First-principles data

We ran PBE on a neutral Hf vacancy (V_{Hf}) in a sheet of hafnium zirconium tin selenide HfZrSnSe6 (vs. pure elements, 36 atoms/cell) (remark: doubtful: it includes the strain energy of another functional's geometry) and found that its defect formation enthalpy ΔH_f is 7.04 eV.
When the (100) surface of LiSbF2Br2 (space group No. 31) (film thickness 3.9 Å) is calculated with PBEsol, the EA is 3.77 eV.
We ran rev-vdW-DF2 on Ti2GeSi3 (space group P2/c) (remark: doubtful: it includes the strain energy of another functional's geometry) and found that its formation energy is -0.47 eV per atom.
When the (001) surface of scheelite-type LuVO4 (space group No. 88) (film thickness 5.5 Å) is calculated with r2SCAN, the EA is 4.43 eV.